DFT results

Calculations on the aqueous [Hg(C3H4N2)(H2O)5]²⁺ ion (distorted octahedral, singlet, ligand bound by 1 ring N, protonated at ring N; ligand, in any protonation state: pyrazole) with ωB97M-V/SMD//B3LYP-D4 with no outer waters yield a Hg-N(ring) bond order (Wiberg) of 0.33, a smallest Hg–O(water) Wiberg bond index (WBI) of 0.04 and a greatest Hg–Ow Wiberg index among the water ligands of 0.17.